Simulation summary

Compound & Symmetry & System & Theory & Remark & Result \\
\hline
Si6GeC5 & P31m & +4.5% shear strain between [1-100] and [0001] & DFT (r2SCAN) & without LO-TO splitting & highest zone-center phonon frequency 820 cm⁻¹ \\
orthorhombic SnTi₅ & No. 65 & - & DFT (PBEsol) & - & formation energy -0.22 eV per atom \\
rhombohedral C₅N₄ & No. 161 & at 1.5 GPa & r2SCAN+D3(BJ) & without LO-TO splitting & highest zone-center phonon frequency 2374 cm⁻¹ \\
rhombohedral GaZr₂N & No. 166 & - & r2SCAN+D3(BJ)-ATM & - & density of states within about 0.2 eV of the Fermi level 0.368 states/eV per atom; mean Fermi velocity 4.992 10⁵ m/s \\
orthorhombic Al₃Cu₂AuZrSc₂ & No. 38 & - & r2SCAN+SOC & - & density of states within about 0.2 eV of the Fermi level 0.615 states/eV per atom \\
tetragonal Pt₃Ti & No. 139 & - & HSE12s & - & theoretical band gap 0.00 eV \\
rhombohedral Zn₃Au₂ & No. 166 & on the lattice of Pd2Zn3 & hybrid DFT (HSE06) & - & theoretical band gap 0.00 eV \\
rhombohedral TaCaN₂ & No. 166 & - & r2SCAN+D3(BJ) & - & volume 11.9 Å³ per atom \\
chalcopyrite SnZnP₂ & - & - & WC & - & volume 22.5 Å³ per atom \\
monoclinic ordered Sc₂S₂Te₀.₅Se₀.₅ & No. 12 & - & PET-MAD-S 1.6 (machine-learned potential) & without LO-TO splitting & highest zone-center phonon frequency 330 cm⁻¹ \\
LaRu2Si2N & I4/mmm & +1.5% uniaxial strain along [110] & DFT (r2SCAN) & - & lattice constant a 4.133 Å; lattice constant c 11.33 Å; density 7.058 g/cm³; mean distance to the nearest neighbour 2.130 Å; shortest distance from Si to its first shell of neighbours 1.733 Å; longest distance from Si to its first shell of neighbours 1.733 Å \\
orthorhombic Mo₂ZrSi₆ & No. 21 & - & PET-MAD-S 1.6 (machine-learned potential) & - & volume 14.2 Å³ per atom \\
orthorhombic CuCd₂Ti₆ & No. 69 & +2.25% uniaxial strain along [010], other dimensions held & DFT (r2SCAN) & - & mean distance to the nearest neighbour 2.789 Å; shortest distance from Cu to its first shell of neighbours 2.776 Å; longest distance from Cu to its first shell of neighbours 3.041 Å \\
orthorhombic Pd₂V & No. 71 & -1.6% uniaxial strain along [001] & DFT (PBEsol) & - & density of states within about 0.2 eV of the Fermi level 0.820 states/eV per atom; mean Fermi velocity 4.074 10⁵ m/s; energy relative to the unstrained cell 2.537 meV/atom; uniaxial stress, positive in tension -3.753 GPa \\
NiRe2O8 & P-3m1 & - & evGW@r2SCAN & - & theoretical band gap 6.02 eV \\
Nd2BiO2 & I4/mmm & - & PBEsol+SOC & - & net magnetic moment 1.21 μB per atom \\